| Compound | Functional | Remark | Result |
|---|---|---|---|
| amorphous Sn<sub>0.4</sub>Ti<sub>0.6</sub>O<sub>2</sub>/GaN gate stack | r2SCAN with hybrid band edges | a learned potential made the glass | valence band offset (VBO, barrier for holes) 1.175 eV |
| Fm-3m Cu(111) on P63/m Sr3GaN3(0001) | r2SCAN+rVV10 | this method failed a lab check: work of separation | interface separation energy 1.35 J/m² |
| CuSe2 on GaN(000-1) | DFT (r2SCAN) | - | interfacial energy σ 1.11 J/m² |
| TiAl(101)–Zr-terminated Zr<sub>2</sub>SnC(0001) (211 MAX structure) interface | r2SCAN+rVV10 | - | vertical distance across the interface 2.58 angstrom |